crystal	case	functional	result
the intermediate in the aqueous oxidation of the Si-Si bond of SiH3-SiH3 (a cluster model of silicon) by H2O2	2 further explicit waters, etchant at 1 mol/L, multistep oxidation; at this point: with the bond whole	B3LYP-D4/C-PCM	Si–Si distance to the leaving group 2.351 angstrom
first transition state in the aqueous cleavage of the Si-Si bond of SiH(OSiH3)(SiH3)-SiH3 (a cluster model of silicon's native oxide) by HF2⁻ with NH4⁺	3 further explicit waters, etchant at 1 mol/L, its parts already together, associative path; at this point: Si-F forms and 2 H transfers	B3LYP-D4/C-PCM	Si–Si distance to the leaving group 2.345 angstrom; magnitude of the imaginary frequency ν‡ 440 cm-1; bond-forming Si–F distance 2.567 angstrom; angle between the incoming and leaving groups at the reaction center 73 deg
the first transition state in the aqueous cleavage of the Si-Si bond of Si(SiH3)F2-SiH3 (a cluster model of silicon) by water	4 further explicit waters, in pure water, associative path; at this point: Si-O forms and H transfer	B3LYP-D4/C-PCM	Si–Si distance to the leaving group 2.353 angstrom; magnitude of the imaginary frequency ν‡ 553 cm-1; bond-forming Si–O distance 1.921 angstrom; angle between the incoming and leaving groups at the reaction center 89 deg
the gas-phase silylation SiH2I2 + SiHCl3 → SiH2ISiCl3 + HI	-	ωB97X-D3(BJ)	Si-Si distance (new bond in the first product) 2.31 Å; Si-Si Mayer bond order (new bond in the first product) 0.92; net atomic charge on the first product's reaction-site Si from Hirshfeld population analysis 0.19 e; length of the new hydrogen–iodine bond in the second reaction product 1.61 angstrom; BO_Mayer(H–I) of the new bond in product 2 0.99